First-principles data

vdW-DF-cx predicts that MgCdSSe(010) (space group Cm, #8) (10.4 Å thick) has an IP of 6.10 eV.
DFT-PBEsol predicts that the (001) surface of BaCu2HfSe4 (space group I222) (12.7 Å film) has an IP of 5.20 eV.
rev-vdW-DF2 predicts that an ultrathin sheet of GeBiSbTe4 (space group C2/m) (1-layer-thick film) has an IP of 5.20 eV.
DFT-r2SCAN gives B$_{4}$PAsSb$_{2}$(11-20) (space group R3m, #160) (3.5 Å thick) an IP of 5.49 eV.